Computed values

HSE06 on r2SCAN+rVV10 geometries run on planar-constrained hexagonal h-GaN with 16.7% of the cations replaced by Mg and 16.7% by Hf, lattice-matched in plane to wurtzite (0001), biaxially strained by -2%, one SQS supercell (Ga32Mg8Hf8N48) (remark: not checked against measurements) finished: VBM relative to the wurtzite film's VBM (anion-aligned) = 0.33 eV, bottom of the conduction band relative to that in the wurtzite film after aligning at the anion sites = 0.13 eV
HSE06 on r2SCAN+rVV10 geometries run on planar-constrained hexagonal h-AlN with 8.33% of the cations replaced by Zn and 8.33% by Zr, lattice-matched in plane to wurtzite (0001), biaxially strained by -1%, one SQS supercell (Al40Zn4Zr4N48) (remark: not checked against measurements) finished: VBM relative to the wurtzite film's VBM (anion-aligned) = 1.04 eV, bottom of the conduction band relative to that in the wurtzite film after aligning at the anion sites = 0.42 eV